r²SCAN+U gives AcNpO4 (C2/c) a magnetic moment of 0.33 μB per atom.